Simulation summary

monoclinic ZrO2 (P21/c), Cl on O's site next to interstitial F, charge -1, spin 1/2, on the O site with 3 Zr at a mean 2.09 Å, about C1 symmetry, nucleus: Zr with 7 O at 2.06 to 2.28 Å, 3.16 Å from the atom with the most spin by PBEsol on HSE06 geometries (remark: hardly checked against measurements for such a metal; much of the isotropic part may be the PAW potential's error; the isotropic part is numerically unsure by about 3 MHz; the orbital term is left out, and may be large; the isotropic part lacks core polarization) -> ⁹¹Zr isotropic hyperfine coupling constant 17.8 MHz